{"formula": "Hf₂CoAl₈", "sg": "P4/mmm, tetragonal", "case": "Zr_Hf, 1 in 8", "xc": "vdW-DF-cx", "remark": "doubtful: it includes the strain energy of another functional's geometry", "substitution energy [eV]": -0.41}